DFT results

HSE06+D3 gives BiInF8 [I4/m] a magnetic moment of 0.00 μB per atom.